Calculations on the band of the O-H stretch of OH bonded to two Al (the higher in wavenumber of 2 such; 3 modes per cell) at the reacting site before the step O-H* + SiPh(OMe)3 → O-SiPh(OMe)2* + MeOH on hydroxylated α-Al2O3(0001), with 15.3 bridging OH per nm² (1.4 nm² cell) with r2SCAN+rVV10 (remark: not checked against measurements) yield an out-of-plane IR intensity per cell of 37 km/mol.
Calculations on the band of the antisymmetric deformation of CH3 bonded to Si (6 modes per cell) at the reacting site after the step O-H* + SiMe3(NMe2) → O-SiMe3* + HNMe2 on α-cristobalite SiO2(101) with 4.9 single silanols per nm² (1.6 nm² cell) with PBEsol (remark: not checked against measurements; the product may have lower forms; rough, from few k-points) yield an in-plane IR intensity per cell (x + y) of 9.0 km/mol.
Calculations on the band of the C-O stretch of CO bonded to Ru (the higher in wavenumber of 2 such; one mode per cell) at the reacting site after the step Ru(chd)(CO)3 → Ru(chd)(CO)2* + CO (chd = 1,3-cyclohexadiene) on β-Si3N4(0001) with NH2 and NH coverages of 6.0 and 6.0 nm⁻² (1.5 nm² supercell) with r2SCAN+rVV10 (remark: not checked against measurements; the product may have lower forms) yield an out-of-plane IR intensity per cell of 1.0 km/mol.
Calculations on the band of the C-H stretch of CH3 bonded to three Mo (the lower in wavenumber of 2 such; one mode per cell) at the reacting site after the step Pt(MeCp)Me3 → Pt(MeCp)Me2* + Me* on clean (110) surface of molybdenum (1.1 nm² supercell) with rev-vdW-DF2 (remark: not checked against measurements; other bonds also changed, which the equation doesn't show; the product may have lower forms) yield an out-of-plane IR intensity per cell of 0.2 km/mol.
Calculations on the band of the twist of GeH2 bonded to Ge and Si (mixed with the wag of GeH2 bonded to Ge and Si; one mode per cell) at the reacting site after the step Ge2H6(g) → Ge2H5* + H* (at the two atoms of one dimer (bare Si and bare Si)) on otherwise H-covered Si(001)-2×1 (2.4 nm² cell) with PBEsol (remark: not checked against measurements; the product may have lower forms) yield an out-of-plane IR intensity per cell of 14 km/mol.
With PBEsol, we obtain for the band of the S-H stretch of weakly hydrogen-bonded SH2 bonded to Zn (the lower in wavenumber of 2 such; one mode per cell) at the reacting site before the step S-H* + MoO2Cl2 → S-MoO2Cl* + HCl on H2S-covered zinc-blende ZnS(110) (one molecule per topmost Zn, degree of dissociation into SH and H equal to 1/3) (1.2 nm² supercell) (remark: not checked against measurements) an out-of-plane IR intensity per cell of 9.9 km/mol.
Calculations on the band of the O-H stretch of hydrogen-bonded OH bonded to three Hf (one mode per cell) at the reacting site after the step N-H* + HfCl4 → N-HfCl3* + HCl on aminated monoclinic HfO2(001) with 3.8 bridging NH2 and 3.8 bridging OH per nm² (1.1 nm² supercell) with rev-vdW-DF2 (remark: not checked against measurements; the product may have lower forms) yield an out-of-plane IR intensity per cell of 1.5 km/mol.
Calculations on the band of the antisymmetric C-H stretch of CH3 bonded to Al (2 modes per cell) at the reacting site after the step O-H* + O-AlMe2* → (O)2AlMe* + CH4 (earlier: AlMe3 monomer binds at O-H and loses Me as CH4) on amorphous InGaZnO4 with 6.9 OH per nm² (1.2 nm² cell) with PBEsol (remark: not checked against measurements; one small patch, and a learned potential made the glass; another conformer than in r2SCAN+rVV10; the product may have lower forms; rough, from few k-points) yield an in-plane IR intensity per cell (x + y) of 21 km/mol.
Calculations on the band of the umbrella of CH3 bonded to Si (3 modes per cell) at the reacting site after the step SiHMe3 → SiMe3* + H* on clean (111) surface of iridium (1.0 nm² supercell) with rev-vdW-DF2 (remark: not checked against measurements; the product may have lower forms) yield an out-of-plane IR intensity per cell of 2.8 km/mol.
With PBEsol, we obtain for the band of the symmetric Mo-Cl stretch of Cl bonded to Mo and Rh (mixed with the Rh-Cl stretch of Cl bonded to Mo and Rh; one mode per cell) at the reacting site after the step MoCl5 → MoCl4* + Cl* on clean (111) surface of rhodium (1.0 nm² supercell) (remark: not checked against measurements; the product may have lower forms) an out-of-plane IR intensity per cell of 2.9 km/mol.
Calculations on the band of the in-plane vibration of H bonded to three Ru (the lower in wavenumber of 2 such; 2 modes per cell) at the reacting site after the step H2 → H* + H* (H2 dissociates at a bond to H) on ruthenium(0001) carrying a quarter monolayer of oxygen in hcp hollows, (2×2) (1.0 nm² supercell) with r2SCAN+rVV10 (remark: not checked against measurements; the product may have lower forms) yield an out-of-plane IR intensity per cell of 0.8 km/mol.